First-principles data

ZrVAs2 (P6_3mc, No. 186); PBEsol+SOC (remark: not the ground state); near-Fermi-level density of states (DOS, window half-width ≈ 0.2 eV): 0.993 states/eV per atom; maximum local spin moment: 1.524 μB; largest orbital moment magnitude on any atom: 0.060 μB
BiNbO4 (Cmc21); HSE06; enthalpy of formation: -2.12 eV per atom
MgThBr6 (C2/m, No. 12); rVV10 (remark: without LO-TO splitting); highest phonon wavenumber at q = 0 (without LO–TO splitting): 239 1/cm
TiCd2 (P4/nmm, No. 129); PET-MAD-S 1.6 (machine-learned potential) (remark: without LO-TO splitting); highest phonon wavenumber at q = 0 (without LO–TO splitting): 280 1/cm